Q: What does r2SCAN meta-GGA give for TiNi2Si3 (I4/mmm)?
A: The heat of formation is -0.5 eV atom⁻¹.

Task: estimate the HSE06 hybrid DFT result for Co2Ag2CuIr (C2/m).
Answer: calculated energy gap 0.0 eV